Calculated properties

* KGd(BH4)4 in P21/c: DFT-r2SCAN average on-site plus induced spin moment μs per Gd 7 μ_B